Calculated properties

Calculations on a Ga atom (bonded to 5 O; 3.72 Å from the defect) at interstitial H (charge -1; as H on metal; nearest metals Ga at 1.7 Å, Ga at 1.9 Å, Ga at 2.7 Å, Ga at 3.3 Å and Ga at 3.4 Å) in amorphous Ga-Zn mixed oxide with a molar Ga-to-Zn ratio of 5:1 with LAK on r²SCAN geometries (remark: such values missed their lab check; a learned potential made the glass; usually not the lowest form at this charge) yield a quadrupole coupling C_Q of ⁷¹Ga of -10.6 MHz.
With LAK on r²SCAN geometries, we obtain for a Ga atom (bonded to 4 O at 1.83 to 1.95 Å) in amorphous In-Ga mixed oxide with a molar In-to-Ga ratio of 1:5 (non-defective cell, melt-quench realization 7) (remark: such values missed their lab check; a learned potential made the glass) a quadrupole coupling C_Q of ⁷¹Ga of 26.0 MHz.
Calculations on a Ga atom (bonded to 5 O; 3.78 Å from the defect) at an O vacancy (charge 0; the missing O was bonded to 3 Ga and 1 Zn; nearest metals Ga at 1.4 Å, Ga at 1.8 Å, Ga at 2.4 Å, Zn at 2.5 Å and Ga at 3.7 Å) in In-Ga-Zn oxide (amorphous, 1:4:1 metal atomic ratio) with HSE06 on r²SCAN geometries (remark: such values missed their lab check; a learned potential made the glass) yield a quadrupole coupling C_Q of ⁷¹Ga of 11.3 MHz.
Calculations on a Ga atom (neighbours O at 1.95, 1.98, 1.99, 1.99 and 2.01 Å; H at 1.75 Å; nearest metal In at 2.97 Å; 1.75 Å from the defect) at an O vacancy holding one H (charge -1; as H on metal; the missing O was bonded to 2 In and 1 Ga; nearest metals Ga at 1.5 Å, In at 2.0 Å, In at 2.6 Å, In at 3.2 Å and Ga at 3.2 Å) in amorphous In-Ga oxide (In:Ga = 2:1) with HSE06 on r²SCAN geometries (remark: such values missed their lab check; a learned potential made the glass; it may ionize in a larger cell; metals trap two of the electrons, and in HSE06 such forms are almost never as stable as charge +1) yield a quadrupole coupling C_Q of ⁷¹Ga of 8.0 MHz and a field-gradient asymmetry η of 0.56.
Calculations on a Ga atom (bonded to 5 O at 1.90 to 2.03 Å) in Ga2O3 in the amorphous phase (non-defective cell, melt-quench realization 6) with LAK on r²SCAN geometries (remark: such values missed their lab check; a learned potential made the glass) yield a quadrupole coupling C_Q of ⁷¹Ga of 15.6 MHz.
Calculations on a Ga atom (bonded to 5 O; to 4 O without the defect; 3.38 Å from the defect) at an O vacancy (charge +2; the missing O was bonded to 2 Ga and 1 Zn; nearest metals Ga at 1.9 Å, Ga at 2.2 Å, Zn at 2.5 Å, Ga at 3.4 Å and Ga at 3.5 Å) in amorphous Ga-Zn mixed oxide with a molar Ga-to-Zn ratio of 2:1 with HSE06 on r²SCAN geometries (remark: such values missed their lab check; a learned potential made the glass) yield a quadrupole coupling C_Q of ⁷¹Ga of 23.9 MHz.
Calculations on a Ga atom (bonded to 4 O; 2.34 Å from the defect) at an O vacancy holding two H (charge +2; as one H on metal and a hydroxyl; the missing O was bonded to 3 In and 1 Ga; nearest metals In at 2.0 Å, In at 2.2 Å, Ga at 2.4 Å, In at 2.8 Å and In at 3.8 Å) in amorphous In-Ga mixed oxide with a molar In-to-Ga ratio of 1:1 with HSE06 on r²SCAN geometries (remark: such values missed their lab check; a learned potential made the glass) yield a quadrupole coupling C_Q of ⁷¹Ga of -21.4 MHz.
With r²SCAN with semicore states, we obtain for a Ga atom (bonded to 5 O at 1.84 to 2.07 Å) in amorphous In-Ga mixed oxide with a molar In-to-Ga ratio of 1:2 (non-defective cell, melt-quench realization 4) (remark: such values missed their lab check; a learned potential made the glass) a quadrupole coupling C_Q of ⁷¹Ga of -21.1 MHz.
With LAK on r²SCAN geometries, we obtain for a Ga atom (bonded to 4 O; 3.18 Å from the defect) at an O vacancy holding one H (charge -1; as H on metal; the missing O was bonded to 1 Ga and 3 Zn; nearest metals Zn at 1.7 Å, Zn at 1.9 Å, Ga at 2.2 Å, Zn at 2.6 Å and Ga at 3.2 Å) in amorphous Ga-Zn mixed oxide with a molar Ga-to-Zn ratio of 1:1 (remark: such values missed their lab check; a learned potential made the glass; metals trap two of the electrons) a quadrupole coupling C_Q of ⁷¹Ga of 8.0 MHz.
With LAK on r²SCAN geometries, we obtain for a Ga atom (bonded to 4 O; 3.38 Å from the defect) at an O vacancy with one H 2.6 Å away (charge -1; as H on metal; the missing O was bonded to 1 Ga and 3 Zn; the metals nearest to the vacant site are Ga at 1.5 Å, Zn at 1.7 Å, Zn at 1.8 Å, Zn at 3.0 Å and Ga at 3.3 Å) in In-Ga-Zn oxide (amorphous, 1:3:2 metal atomic ratio) (remark: such values missed their lab check; a learned potential made the glass; metals trap two of the electrons, and in HSE06 such forms are almost never as stable as charge +1) a quadrupole coupling C_Q of ⁷¹Ga of -22.5 MHz.